Relaxed structures from a DFT study of interstitial He at the Si core of the basal 90° Shockley partial in SiC (P63mc)

They can include metastable forms and reference structures, such as a clean host or a free molecule. Learned potentials proposed many of the starting structures, and made any amorphous part.

The defect in the dipole's cell (C448HeSi448), relaxed in r2SCAN:
897
Lattice="19.5527 -20.1928 -1.5565 17.7566 20.1928 1.5522 0 0 12.3107" pbc="T T T"
Si 8.974 -2.386 -0.185
C 8.889 -5.505 -0.063
C 17.584 -17.964 -0.015
Si 19.374 -17.341 -0.01
C 19.457 -15.448 -0.011
Si 15.942 -14.794 -0.012
Si 21.245 -14.823 -0.012
C 15.971 -12.904 -0.011
C 21.284 -12.921 -0.013
Si 14.206 -12.274 -0.012
Si 19.513 -12.287 -0.012
Si 24.853 -12.31 -0.02
C 14.205 -10.401 -0.013
C 19.521 -10.395 -0.012
C 24.866 -10.398 -0.014
Si 12.429 -9.791 -0.014
Si 17.742 -9.765 -0.011
Si 23.084 -9.756 -0.012
Si 28.434 -9.762 -0.016
C 12.411 -7.917 -0.019
C 17.72 -7.872 -0.01
C 23.076 -7.845 -0.009
C 28.444 -7.833 -0.009
Si 8.883 -7.354 -0.035
Si 14.17 -7.283 -0.012
Si 19.489 -7.241 -0.009
Si 24.858 -7.199 -0.008
Si 30.237 -7.208 -0.018
C 14.129 -5.406 -0.009
C 19.434 -5.351 -0.008
C 24.83 -5.286 -0.002
C 30.265 -5.292 -0.023
Si 10.644 -4.887 -0.019
Si 5.409 -4.813 -0.022
Si 15.873 -4.748 -0.007
Si 21.199 -4.706 -0.009
Si 32.086 -4.691 -0.013
Si 26.621 -4.621 0.033
C 10.652 -3.056 -0.009
C 5.492 -2.926 -0.019
C 15.771 -2.857 0.001
C 21.079 -2.811 -0.013
C 32.173 -2.786 -0.019
Si 13.986 -2.254 0.003
Si 3.792 -2.238 0.01
Si 19.26 -2.197 -0.007
Si 24.64 -2.114 0.015
Si 30.389 -2.107 -0.033
C 13.782 -0.366 0.027
C 19.046 -0.312 -0.005
C 36.017 -0.304 -0.007
C 26.569 -2.685 0.093
C 4.057 -0.346 0.071
Si 5.933 0.243 0.122
Si 11.989 0.229 0.07
Si 27.172 0.537 0.385
Si 9.405 0.204 1.201
C 8.072 -3.028 1.362
Si 25.029 0.555 1.396
C 8.967 2.095 1.413
C 20.235 -17.98 1.533
C 22.121 -15.466 1.529
C 16.809 -15.431 1.527
Si 23.921 -14.851 1.521
Si 18.587 -14.807 1.527
C 13.327 -12.881 1.528
C 18.624 -12.912 1.526
C 23.954 -12.939 1.521
Si 16.858 -12.28 1.526
Si 22.179 -12.295 1.525
C 11.549 -10.411 1.526
C 16.86 -10.397 1.526
C 22.191 -10.394 1.527
C 27.54 -10.409 1.523
Si 9.772 -9.808 1.523
Si 15.084 -9.776 1.527
Si 20.408 -9.762 1.528
Si 25.761 -9.755 1.525
C 9.764 -7.943 1.511
C 15.062 -7.893 1.525
C 20.39 -7.862 1.53
C 25.763 -7.833 1.53
Si 11.529 -7.325 1.525
Si 16.823 -7.256 1.529
Si 22.166 -7.227 1.53
Si 27.551 -7.191 1.534
C 6.257 -5.456 1.515
C 11.508 -5.464 1.529
C 16.771 -5.371 1.532
C 22.116 -5.332 1.532
C 27.561 -5.273 1.547
Si 8.03 -4.877 1.457
Si 13.241 -4.787 1.529
Si 18.525 -4.726 1.532
Si 23.889 -4.68 1.533
Si 29.393 -4.664 1.532
C 2.891 -2.871 1.541
C 13.166 -2.896 1.541
C 18.409 -2.832 1.534
C 23.762 -2.785 1.531
C 29.478 -2.769 1.529
Si 6.373 -2.358 1.526
Si 11.395 -2.311 1.526
Si 16.607 -2.216 1.541
Si 21.927 -2.172 1.531
Si 33.124 -2.174 1.526
C 21.674 -0.291 1.527
C 33.37 -0.281 1.499
Si 19.881 0.329 1.538
Si 35.169 0.337 1.523
Si 29.952 0.398 1.512
C 14.379 2.178 1.55
C 19.718 2.222 1.541
C 24.901 2.401 1.549
Si 5.183 2.797 1.544
Si 10.751 2.757 1.515
Si 16.15 2.822 1.545
Si 21.461 2.868 1.54
Si 31.865 2.897 1.542
C 5.25 4.698 1.535
C 10.687 4.66 1.53
C 16.066 4.713 1.542
C 21.392 4.752 1.544
C 31.924 4.782 1.542
Si 7.057 5.308 1.508
Si 12.468 5.316 1.539
Si 17.836 5.356 1.542
Si 28.426 5.458 1.548
C 7.078 7.23 1.526
C 12.443 7.227 1.54
C 17.797 7.251 1.543
C 23.117 7.284 1.547
C 28.425 7.322 1.542
Si 10.655 7.854 1.537
Si 16.012 7.87 1.543
Si 21.34 7.888 1.544
Si 26.65 7.915 1.548
C 10.658 9.772 1.541
C 16.007 9.765 1.543
C 21.328 9.766 1.542
C 26.643 9.776 1.538
Si 14.23 10.402 1.543
Si 19.558 10.396 1.543
Si 24.867 10.383 1.54
C 14.253 12.308 1.546
C 19.572 12.287 1.544
C 24.866 12.25 1.535
Si 16.041 12.929 1.546
Si 21.348 12.899 1.542
C 16.098 14.824 1.548
C 21.39 14.78 1.543
Si 17.894 15.45 1.549
Si 27.696 -2.116 1.599
C 11.154 -0.421 1.592
C 1.348 -0.317 1.55
C 16.387 -0.331 1.558
Si 3.154 0.303 1.567
Si 14.566 0.285 1.583
C 3.355 2.194 1.55
C 30.092 2.292 1.556
Si 26.662 2.99 1.603
C 26.664 4.846 1.575
Si 23.143 5.406 1.55
C 18.009 17.346 1.555
Si 16.261 17.994 1.551
C 28.208 -0.234 1.724
C 6.746 -0.523 1.758
C 8.277 -0.527 2.471
He 26.355 -0.637 2.656
Si 8.808 -2.358 2.905
Si 8.882 -7.34 3.045
C 8.878 -5.48 3.02
Si 10.617 -4.832 3.049
C 24.334 -0.226 3.004
C 30.835 -0.248 3.013
Si 7.942 2.719 2.971
C 7.954 4.642 3.026
C 17.579 -17.964 3.066
Si 19.37 -17.34 3.069
C 19.454 -15.447 3.067
Si 15.953 -14.78 3.067
Si 21.243 -14.822 3.066
C 15.978 -12.896 3.067
C 21.283 -12.92 3.064
Si 14.209 -12.277 3.068
Si 19.512 -12.288 3.066
Si 24.855 -12.312 3.058
C 14.207 -10.404 3.066
C 19.52 -10.396 3.067
C 24.867 -10.399 3.064
Si 12.432 -9.795 3.064
Si 17.741 -9.767 3.067
Si 23.084 -9.757 3.066
Si 28.434 -9.761 3.065
C 12.418 -7.927 3.059
C 17.719 -7.874 3.068
C 23.075 -7.847 3.068
C 28.444 -7.833 3.075
Si 14.172 -7.284 3.063
Si 19.488 -7.242 3.069
Si 24.857 -7.202 3.069
Si 30.237 -7.208 3.076
C 14.132 -5.407 3.064
C 19.432 -5.352 3.071
C 24.829 -5.293 3.071
C 30.267 -5.292 3.085
Si 5.41 -4.818 3.064
Si 15.872 -4.746 3.071
Si 21.196 -4.708 3.071
Si 32.092 -4.698 3.074
Si 26.624 -4.634 3.08
C 5.497 -2.941 3.072
C 10.575 -2.937 3.056
C 15.768 -2.853 3.078
C 21.074 -2.815 3.071
C 32.19 -2.803 3.079
C 26.574 -2.724 3.081
Si 3.787 -2.248 3.08
Si 13.977 -2.248 3.085
Si 19.257 -2.198 3.074
Si 24.643 -2.134 3.051
Si 30.423 -2.111 3.07
C 13.696 -0.366 3.14
C 3.974 -0.35 3.109
C 19.037 -0.314 3.073
C 36.006 -0.302 3.075
Si 5.767 0.24 3.146
Si 0.508 0.321 3.093
Si 17.24 0.312 3.086
Si 22.518 0.362 3.057
Si 32.575 0.361 3.051
C 6.069 2.131 3.067
C 11.661 2.12 3.086
C 17.065 2.205 3.082
C 22.341 2.251 3.082
C 32.717 2.257 3.076
C 27.534 2.377 3.149
Si 2.49 2.831 3.092
Si 13.451 2.783 3.089
Si 18.82 2.844 3.079
Si 24.06 2.933 3.102
Si 34.49 2.872 3.076
Si 29.285 3.002 3.091
C 13.376 4.681 3.08
C 18.738 4.731 3.081
C 24.026 4.804 3.101
C 29.302 4.853 3.082
Si 9.758 5.279 3.065
Si 15.155 5.336 3.082
Si 20.497 5.375 3.082
Si 25.78 5.445 3.107
Si 31.073 5.438 3.081
C 9.758 7.208 3.075
C 15.121 7.239 3.082
C 20.461 7.264 3.082
C 25.768 7.311 3.091
Si 7.978 7.863 3.069
Si 13.333 7.86 3.081
Si 18.682 7.879 3.081
Si 23.993 7.904 3.086
Si 29.31 7.919 3.082
C 13.332 9.767 3.083
C 18.672 9.766 3.082
C 23.983 9.77 3.08
Si 11.554 10.418 3.081
Si 16.898 10.399 3.082
Si 22.211 10.391 3.081
C 11.57 12.342 3.085
C 16.919 12.297 3.084
C 22.217 12.271 3.08
Si 18.7 12.918 3.084
Si 23.99 12.868 3.073
Si 13.368 12.95 3.084
C 18.755 14.808 3.086
C 13.415 14.85 3.085
Si 20.54 15.427 3.084
Si 15.225 15.467 3.087
C 15.334 17.365 3.088
Si 18.914 17.979 3.094
Si 11.819 0.22 3.187
Si 27.929 0.578 3.46
Si 8.339 0.213 4.293
C 8.058 -3.007 4.495
Si 29.999 0.546 4.478
C 8.796 2.082 4.502
C 20.233 -17.978 4.607
Si 22.039 -17.359 4.61
C 22.12 -15.464 4.603
C 16.807 -15.434 4.606
Si 18.586 -14.809 4.607
Si 23.92 -14.849 4.597
C 13.323 -12.889 4.606
C 18.624 -12.913 4.606
C 23.954 -12.938 4.597
Si 16.857 -12.28 4.607
Si 22.179 -12.295 4.602
C 11.55 -10.411 4.603
C 16.86 -10.397 4.607
C 22.191 -10.395 4.605
C 27.539 -10.41 4.6
Si 9.773 -9.809 4.598
Si 15.084 -9.774 4.605
Si 20.409 -9.761 4.606
Si 25.761 -9.755 4.603
C 9.765 -7.945 4.584
C 15.061 -7.891 4.604
C 20.391 -7.861 4.607
C 25.761 -7.831 4.608
Si 11.528 -7.323 4.589
Si 16.823 -7.256 4.606
Si 22.168 -7.224 4.607
Si 27.546 -7.183 4.615
C 6.258 -5.463 4.597
C 11.507 -5.459 4.582
C 16.77 -5.371 4.609
C 22.122 -5.327 4.609
C 27.538 -5.253 4.629
Si 8.021 -4.868 4.556
Si 13.247 -4.798 4.603
Si 18.524 -4.726 4.61
Si 23.899 -4.674 4.609
Si 29.342 -4.608 4.609
C 2.893 -2.865 4.621
C 13.181 -2.918 4.613
C 18.407 -2.833 4.614
C 23.794 -2.772 4.607
C 29.342 -2.632 4.604
Si 11.414 -2.364 4.626
Si 6.377 -2.299 4.608
Si 16.608 -2.217 4.617
Si 21.936 -2.172 4.607
Si 33.134 -2.174 4.609
C 1.363 -0.317 4.641
C 16.4 -0.331 4.624
C 21.67 -0.293 4.588
C 33.368 -0.282 4.608
Si 14.591 0.287 4.64
Si 19.877 0.328 4.607
Si 35.165 0.338 4.617
Si 25.099 0.392 4.594
C 3.369 2.189 4.634
C 14.395 2.181 4.623
C 19.713 2.221 4.618
C 24.954 2.29 4.63
C 30.151 2.397 4.622
Si 10.682 2.685 4.598
Si 5.203 2.782 4.627
Si 16.158 2.825 4.621
Si 21.455 2.868 4.618
Si 31.9 2.941 4.618
C 10.654 4.62 4.61
C 5.257 4.688 4.615
C 16.07 4.715 4.62
C 21.389 4.753 4.622
C 26.662 4.833 4.648
C 31.944 4.812 4.618
Si 7.064 5.294 4.588
Si 12.451 5.296 4.616
Si 17.838 5.357 4.62
Si 23.137 5.418 4.628
Si 28.426 5.447 4.631
C 7.08 7.222 4.604
C 12.435 7.216 4.618
C 17.798 7.252 4.62
C 23.113 7.292 4.624
C 28.426 7.316 4.623
Si 10.653 7.854 4.614
Si 16.013 7.871 4.62
Si 21.338 7.891 4.622
Si 26.651 7.914 4.626
C 10.658 9.772 4.619
C 16.007 9.765 4.621
C 21.327 9.768 4.62
C 26.643 9.774 4.616
Si 14.23 10.404 4.621
Si 19.557 10.397 4.621
Si 24.868 10.384 4.617
C 14.252 12.311 4.623
C 19.571 12.287 4.622
C 24.867 12.255 4.612
Si 16.041 12.93 4.623
Si 21.347 12.898 4.62
C 16.098 14.825 4.625
C 21.389 14.779 4.621
Si 17.894 15.451 4.626
C 18.007 17.349 4.632
Si 16.257 17.995 4.629
Si 27.382 -2.071 4.671
C 6.594 -0.403 4.687
Si 3.182 0.298 4.667
Si 26.668 2.971 4.675
C 11.023 -0.534 4.836
C 26.901 -0.224 4.792
C 9.482 -0.555 5.513
Si 8.974 -2.386 5.97
C 17.583 -17.965 6.142
Si 19.373 -17.342 6.146
C 19.457 -15.449 6.145
Si 15.94 -14.795 6.144
Si 21.245 -14.823 6.144
C 15.971 -12.904 6.144
C 21.284 -12.921 6.142
Si 14.206 -12.275 6.144
Si 19.513 -12.288 6.144
Si 24.853 -12.31 6.136
C 14.204 -10.402 6.143
C 19.521 -10.396 6.144
C 24.866 -10.398 6.142
Si 12.429 -9.791 6.141
Si 17.742 -9.765 6.144
Si 23.084 -9.756 6.143
Si 28.434 -9.762 6.14
C 12.411 -7.917 6.136
C 17.72 -7.873 6.145
C 23.076 -7.845 6.146
C 28.444 -7.834 6.148
Si 8.883 -7.354 6.12
Si 14.17 -7.283 6.143
Si 19.489 -7.241 6.146
Si 24.858 -7.199 6.147
Si 30.236 -7.207 6.139
C 8.889 -5.505 6.092
C 14.129 -5.406 6.146
C 19.434 -5.351 6.148
C 30.263 -5.289 6.135
Si 10.644 -4.887 6.136
Si 5.409 -4.813 6.134
Si 15.873 -4.748 6.149
Si 21.198 -4.707 6.148
Si 32.084 -4.69 6.144
C 10.652 -3.056 6.146
C 5.492 -2.926 6.136
C 21.078 -2.812 6.148
C 32.168 -2.784 6.138
Si 30.379 -2.108 6.126
C 24.228 -0.261 6.102
C 36.016 -0.303 6.15
C 30.652 -0.216 6.083
Si 22.481 0.351 6.129
Si 32.505 0.371 6.126
C 11.687 2.121 6.141
Si 7.953 2.723 6.09
C 7.958 4.645 6.125
Si 9.759 5.283 6.144
Si 7.978 7.863 6.146
C 24.829 -5.287 6.153
Si 26.619 -4.62 6.186
C 15.771 -2.857 6.156
C 26.563 -2.683 6.246
Si 13.986 -2.254 6.158
Si 3.792 -2.238 6.165
Si 19.259 -2.198 6.152
Si 24.638 -2.116 6.168
C 13.781 -0.366 6.183
C 4.057 -0.346 6.226
C 19.045 -0.313 6.156
Si 11.989 0.229 6.226
Si 0.503 0.323 6.167
Si 17.234 0.311 6.168
C 6.1 2.14 6.183
C 17.063 2.204 6.163
C 22.342 2.247 6.151
C 32.703 2.257 6.156
C 27.515 2.353 6.226
Si 13.463 2.795 6.153
Si 18.82 2.842 6.16
Si 24.062 2.935 6.154
Si 29.27 2.948 6.175
Si 34.485 2.868 6.158
C 13.38 4.688 6.155
C 18.738 4.73 6.16
C 24.026 4.804 6.159
C 29.294 4.82 6.168
Si 15.158 5.339 6.157
Si 20.498 5.374 6.161
Si 25.781 5.442 6.18
Si 31.064 5.425 6.159
C 9.759 7.21 6.152
C 15.123 7.24 6.158
C 20.461 7.263 6.161
C 25.768 7.309 6.167
Si 13.334 7.859 6.156
Si 18.682 7.879 6.16
Si 23.993 7.903 6.163
Si 29.31 7.92 6.159
C 13.334 9.765 6.158
C 18.672 9.765 6.16
C 23.983 9.77 6.157
Si 11.556 10.413 6.159
Si 16.898 10.399 6.16
Si 22.211 10.39 6.158
C 11.576 12.331 6.164
C 16.919 12.298 6.162
C 22.217 12.27 6.157
Si 13.371 12.948 6.164
Si 18.7 12.919 6.161
Si 23.991 12.865 6.152
C 13.421 14.847 6.168
C 18.755 14.809 6.164
Si 20.541 15.43 6.163
Si 15.228 15.466 6.166
C 15.34 17.364 6.169
Si 18.916 17.98 6.174
Si 5.934 0.243 6.277
Si 27.168 0.535 6.524
Si 9.405 0.204 7.357
C 8.072 -3.028 7.518
Si 8.03 -4.877 7.612
Si 25.076 0.534 7.557
C 8.967 2.095 7.568
C 20.235 -17.98 7.688
C 22.121 -15.466 7.684
C 16.808 -15.432 7.682
Si 23.921 -14.851 7.677
Si 18.586 -14.808 7.682
C 13.326 -12.883 7.683
C 18.624 -12.912 7.682
C 23.954 -12.939 7.677
Si 16.857 -12.281 7.682
Si 22.179 -12.295 7.681
C 11.549 -10.411 7.681
C 16.86 -10.398 7.682
C 22.191 -10.394 7.682
C 27.54 -10.409 7.678
Si 9.772 -9.808 7.679
Si 15.084 -9.776 7.682
Si 20.409 -9.762 7.683
Si 25.761 -9.754 7.681
C 9.764 -7.943 7.666
C 15.062 -7.893 7.681
C 20.391 -7.862 7.685
C 25.763 -7.832 7.685
Si 11.529 -7.325 7.681
Si 16.823 -7.257 7.684
Si 22.167 -7.225 7.685
Si 27.55 -7.188 7.69
C 6.257 -5.456 7.671
C 11.508 -5.464 7.684
C 16.771 -5.371 7.687
C 22.118 -5.331 7.687
C 27.558 -5.268 7.703
Si 13.241 -4.787 7.685
Si 18.524 -4.726 7.688
Si 23.891 -4.676 7.69
Si 29.386 -4.656 7.688
C 2.891 -2.871 7.696
C 13.166 -2.896 7.697
C 18.408 -2.833 7.691
C 23.773 -2.781 7.692
C 29.457 -2.758 7.687
Si 6.373 -2.358 7.681
Si 11.395 -2.311 7.681
Si 16.606 -2.216 7.697
Si 21.935 -2.175 7.689
Si 33.121 -2.173 7.682
C 11.154 -0.421 7.747
C 1.349 -0.317 7.706
C 16.385 -0.331 7.714
C 21.687 -0.292 7.687
C 33.367 -0.281 7.656
Si 3.155 0.303 7.723
Si 14.566 0.285 7.739
Si 19.887 0.329 7.696
Si 35.167 0.336 7.68
Si 29.928 0.395 7.68
C 3.355 2.194 7.706
C 14.379 2.178 7.705
C 19.721 2.221 7.697
C 30.084 2.289 7.713
C 24.91 2.386 7.705
Si 5.183 2.797 7.699
Si 10.751 2.757 7.67
Si 16.15 2.822 7.701
Si 21.465 2.866 7.695
Si 31.86 2.894 7.699
C 5.25 4.698 7.691
C 10.687 4.66 7.686
C 16.065 4.713 7.698
C 21.394 4.75 7.7
C 26.664 4.846 7.729
C 31.922 4.78 7.698
Si 7.057 5.308 7.664
Si 12.468 5.316 7.694
Si 17.835 5.356 7.698
Si 23.145 5.405 7.706
Si 28.426 5.458 7.703
C 7.078 7.23 7.682
C 12.443 7.227 7.696
C 17.797 7.251 7.698
C 23.117 7.283 7.702
C 28.425 7.322 7.698
Si 10.655 7.854 7.693
Si 16.012 7.87 7.698
Si 21.34 7.888 7.699
Si 26.65 7.915 7.703
C 10.658 9.772 7.697
C 16.007 9.765 7.699
C 21.328 9.766 7.697
C 26.643 9.776 7.693
Si 14.23 10.402 7.699
Si 19.558 10.396 7.698
Si 24.867 10.383 7.695
C 14.253 12.308 7.702
C 19.572 12.287 7.699
C 24.866 12.25 7.69
Si 16.041 12.929 7.702
Si 21.348 12.899 7.697
C 16.098 14.824 7.704
C 21.39 14.78 7.698
Si 17.894 15.45 7.704
C 18.008 17.346 7.71
Si 16.26 17.994 7.707
Si 27.662 -2.092 7.762
Si 26.663 2.99 7.757
C 6.746 -0.523 7.913
C 28.156 -0.238 7.893
C 8.277 -0.527 8.627
Si 8.808 -2.358 9.061
Si 7.942 2.719 9.127
C 17.579 -17.964 9.22
Si 19.37 -17.341 9.224
C 19.454 -15.448 9.222
Si 15.951 -14.782 9.222
Si 21.243 -14.822 9.221
C 15.977 -12.897 9.222
C 21.283 -12.92 9.22
Si 14.209 -12.277 9.223
Si 19.512 -12.287 9.221
Si 24.855 -12.311 9.213
C 14.207 -10.404 9.222
C 19.52 -10.395 9.222
C 24.867 -10.399 9.219
Si 12.432 -9.795 9.219
Si 17.741 -9.766 9.222
Si 23.085 -9.756 9.221
Si 28.433 -9.76 9.22
C 12.417 -7.927 9.215
C 17.719 -7.874 9.223
C 23.077 -7.845 9.224
C 28.443 -7.831 9.23
Si 8.882 -7.34 9.2
Si 14.172 -7.284 9.218
Si 19.488 -7.242 9.224
Si 24.859 -7.199 9.224
Si 30.236 -7.206 9.231
C 8.878 -5.48 9.175
C 14.132 -5.407 9.219
C 19.433 -5.352 9.226
C 24.832 -5.288 9.225
C 30.264 -5.289 9.239
Si 5.41 -4.818 9.22
Si 10.617 -4.832 9.204
Si 15.872 -4.747 9.226
Si 21.198 -4.708 9.226
Si 32.09 -4.697 9.229
Si 26.623 -4.62 9.232
C 5.497 -2.941 9.228
C 10.575 -2.937 9.211
C 15.767 -2.854 9.233
C 21.077 -2.816 9.227
C 32.186 -2.802 9.233
C 26.572 -2.687 9.234
Si 3.787 -2.248 9.235
Si 13.977 -2.248 9.241
Si 19.259 -2.199 9.23
Si 24.682 -2.118 9.2
Si 30.416 -2.111 9.224
C 19.04 -0.315 9.228
C 36.007 -0.302 9.229
C 24.407 -0.236 9.155
C 30.823 -0.248 9.169
Si 0.508 0.321 9.248
Si 17.241 0.311 9.241
Si 22.549 0.361 9.204
Si 32.568 0.361 9.206
C 6.069 2.131 9.222
C 11.66 2.12 9.241
C 17.067 2.205 9.237
C 22.351 2.248 9.236
C 32.713 2.255 9.231
Si 2.49 2.831 9.248
Si 13.45 2.783 9.245
Si 18.821 2.844 9.234
Si 34.488 2.871 9.231
Si 29.277 2.998 9.249
C 7.954 4.642 9.181
C 13.376 4.681 9.236
C 18.738 4.731 9.236
C 29.3 4.851 9.238
Si 9.758 5.279 9.22
Si 15.155 5.336 9.237
Si 20.498 5.375 9.237
Si 31.071 5.436 9.237
C 9.758 7.208 9.23
C 15.121 7.239 9.237
C 20.461 7.263 9.237
C 25.769 7.311 9.246
Si 7.978 7.863 9.225
Si 13.333 7.861 9.237
Si 18.682 7.879 9.237
Si 23.993 7.904 9.24
Si 29.31 7.918 9.237
C 13.332 9.767 9.238
C 18.672 9.766 9.237
C 23.983 9.77 9.235
Si 11.554 10.419 9.237
Si 16.899 10.399 9.238
Si 22.211 10.391 9.236
C 11.57 12.343 9.241
C 16.92 12.297 9.239
C 22.217 12.271 9.235
Si 18.7 12.918 9.239
Si 23.99 12.868 9.229
Si 13.368 12.951 9.239
C 18.755 14.808 9.242
C 13.414 14.851 9.24
Si 20.541 15.427 9.239
Si 15.225 15.467 9.242
C 15.332 17.366 9.243
Si 18.915 17.979 9.249
C 13.695 -0.366 9.295
C 3.975 -0.35 9.265
Si 5.767 0.24 9.301
Si 11.818 0.22 9.342
C 27.527 2.376 9.305
Si 24.069 2.93 9.255
C 24.029 4.802 9.255
Si 25.782 5.445 9.262
Si 27.876 0.563 9.603
Si 8.339 0.213 10.448
Si 29.975 0.539 10.628
C 9.765 -7.945 10.739
Si 11.528 -7.323 10.744
C 11.507 -5.459 10.737
Si 8.021 -4.868 10.711
C 8.058 -3.007 10.651
C 21.684 -0.292 10.733
C 8.796 2.082 10.658
Si 7.064 5.294 10.743
C 20.234 -17.978 10.762
Si 22.04 -17.359 10.765
C 22.12 -15.464 10.758
C 16.807 -15.434 10.761
Si 18.586 -14.809 10.762
Si 23.92 -14.849 10.752
C 13.323 -12.889 10.762
C 18.624 -12.912 10.761
C 23.954 -12.938 10.752
Si 16.857 -12.28 10.762
Si 22.179 -12.295 10.757
C 11.549 -10.411 10.758
C 16.86 -10.397 10.762
C 22.191 -10.394 10.76
C 27.539 -10.41 10.755
Si 9.773 -9.809 10.754
Si 15.084 -9.774 10.76
Si 20.409 -9.76 10.761
Si 25.761 -9.754 10.758
C 15.061 -7.891 10.759
C 20.393 -7.859 10.762
C 25.761 -7.83 10.763
Si 16.823 -7.256 10.762
Si 22.17 -7.222 10.763
Si 27.545 -7.179 10.769
C 6.258 -5.463 10.752
C 16.77 -5.371 10.764
C 22.125 -5.324 10.764
C 27.536 -5.244 10.782
Si 13.247 -4.798 10.759
Si 18.524 -4.726 10.765
Si 23.903 -4.668 10.763
Si 29.341 -4.604 10.765
C 2.894 -2.865 10.776
C 13.18 -2.918 10.768
C 18.407 -2.834 10.768
C 23.809 -2.765 10.756
C 29.341 -2.629 10.761
Si 11.414 -2.364 10.781
Si 6.377 -2.299 10.764
Si 16.608 -2.217 10.772
Si 21.946 -2.172 10.759
Si 33.135 -2.174 10.762
Si 27.38 -2.062 10.83
C 6.594 -0.403 10.843
C 1.363 -0.317 10.796
C 16.4 -0.331 10.778
C 33.371 -0.282 10.758
Si 3.182 0.298 10.822
Si 14.591 0.287 10.795
Si 19.884 0.328 10.756
Si 35.166 0.337 10.77
Si 25.116 0.389 10.753
C 3.37 2.189 10.789
C 14.395 2.18 10.778
C 19.716 2.221 10.771
C 24.955 2.287 10.788
C 30.143 2.39 10.777
Si 10.682 2.685 10.754
Si 5.203 2.782 10.783
Si 16.158 2.825 10.776
Si 21.458 2.867 10.771
Si 31.894 2.937 10.773
Si 26.668 2.973 10.832
C 10.654 4.62 10.765
C 5.257 4.688 10.77
C 16.07 4.715 10.775
C 21.39 4.752 10.775
C 26.662 4.834 10.805
C 31.942 4.809 10.774
Si 12.451 5.296 10.771
Si 17.838 5.357 10.775
Si 23.138 5.419 10.781
Si 28.425 5.447 10.787
C 7.08 7.222 10.759
C 12.435 7.216 10.773
C 17.798 7.252 10.776
C 23.113 7.292 10.779
C 28.425 7.315 10.778
Si 10.652 7.855 10.77
Si 16.013 7.871 10.775
Si 21.338 7.891 10.776
Si 26.651 7.914 10.782
C 10.658 9.773 10.774
C 16.007 9.766 10.776
C 21.327 9.768 10.775
C 26.643 9.774 10.771
Si 14.23 10.404 10.776
Si 19.557 10.397 10.776
Si 24.868 10.385 10.772
C 14.252 12.311 10.778
C 19.571 12.287 10.777
C 24.867 12.255 10.767
Si 16.042 12.93 10.778
Si 21.347 12.898 10.775
C 16.098 14.825 10.78
C 21.39 14.779 10.776
Si 17.894 15.451 10.781
C 18.008 17.349 10.787
Si 16.258 17.995 10.784
C 11.023 -0.534 10.991
C 26.89 -0.23 10.96
C 9.482 -0.555 11.668
C 30.666 -0.217 12.227
Si 7.953 2.723 12.246
C 24.22 -0.258 12.25
Si 0.503 0.323 12.322
Si 17.234 0.311 12.32
Si 22.475 0.353 12.283
Si 32.51 0.371 12.275
C 6.1 2.14 12.339
C 11.687 2.121 12.297
C 17.063 2.204 12.317
C 22.34 2.249 12.307
C 32.704 2.257 12.309
Si 13.463 2.795 12.308
Si 18.82 2.842 12.313
Si 24.058 2.941 12.306
Si 29.269 2.947 12.331
Si 34.486 2.868 12.312
C 7.958 4.645 12.281
C 13.38 4.688 12.311
C 18.738 4.73 12.314
C 24.024 4.808 12.312
C 29.293 4.82 12.324
Si 9.759 5.283 12.3
Si 15.158 5.339 12.312
Si 20.498 5.374 12.315
Si 25.781 5.443 12.336
Si 31.064 5.425 12.315
C 9.759 7.211 12.307
C 15.123 7.24 12.313
C 20.462 7.263 12.315
C 25.768 7.31 12.323
Si 7.978 7.863 12.302
Si 13.334 7.859 12.311
Si 18.682 7.879 12.315
Si 23.993 7.903 12.318
Si 29.31 7.92 12.315
C 13.334 9.765 12.313
C 18.672 9.765 12.315
C 23.983 9.77 12.312
Si 11.556 10.414 12.313
Si 16.898 10.399 12.315
Si 22.211 10.39 12.314
C 11.576 12.331 12.317
C 16.919 12.298 12.317
C 22.217 12.27 12.313
Si 13.371 12.948 12.319
Si 18.7 12.919 12.316
Si 23.991 12.865 12.308
C 13.421 14.847 12.321
C 18.755 14.809 12.319
Si 20.541 15.43 12.318
Si 15.228 15.466 12.32
C 15.34 17.363 12.323
Si 18.916 17.98 12.329
C 27.513 2.355 12.385
